Calculated properties

| compound | space group | method | enthalpy of formation [eV per atom] |
|---|---|---|---|
| AlIn3 | P4/mmm | r2SCAN | 0.11 |
| AgHf4Ir | P4/mmm | r2SCAN | -0.41 |